DFT results

Within the learned potential PET-MAD, at its own relaxed structure and not DFT's, Ca2Zr3Se8 [R-3m] is found to have a mean atomic volume of the MLFF-optimized structure of 30.42 Å^3/atom, a MLFF-predicted E_form after MLFF relaxation of -0.436 eV per atom and an energy relative to competing phases from a machine-learning potential at its own optimized geometries of 1370 meV atom⁻¹.

As measured, I (Cmce) has a band gap of 1.35 eV (electrical and photoconductivity measurements). Within HSE06, orthorhombic I [Cmce] is found to have a calculated band gap E_g of 1.68 eV.

Within r2SCAN, Nb12O29 [C2/m] is found to have a G-modulus of 63 GPa and a modulus of elasticity in tension of 168 GPa.

Sc2Ta3Ir5 [P21/m] was studied in r2SCAN, where its maximum local magnetic moment equals 0.08 μB, its magnetisation μ_0M equals 0.01 T and its magnitude of the spin polarisation P at the Fermi energy equals 16 %.